Calculated properties

* BaPdSb2 in Cmcm: r2SCAN meta-GGA magnetic moment 0.00 μB per atom
* Hf2CuGe2 (2 0 1) surface in P4/mbm: r2SCAN meta-GGA surface energy 1.43 J/m²